Formula  Space group  Case  experimental value  Theory  Calculated E_g [eV]
Co₃PdPt₃  R3, rhombohedral  -  -  AM05  0.00
YInGa4Al2N8  Pm  +2.4% uniaxial strain along [100], other dimensions held  -  LDA  1.41
marcasite-type RuP2  Pnnm  +3% biaxial strain in the (100) plane  unstrained RuP2 (Pnnm): optical gap 0.8 eV (300 K, direct)  HSE06@PBE  0.99
ordered Co₂Si₀.₂₅Ge₀.₇₅  P-6m2, hexagonal  at 5 GPa  -  LAK  0.00